Task: estimate the PBEsol result for C-site Ga in 4H-SiC [No. 186] (polytype 4H, C h-site, defect charge +1, spin 2S = 2) (remark: its small supercell probably lowers the symmetry; from a small supercell, whose images affect the defect strongly).
Answer: minimum gallium–silicon separation r_min 2.17 Å, Ga–Si distance (2nd to 3rd nearest Si atoms) 2.22 Å and 4th shortest Ga–Si interatomic distance 2.23 Å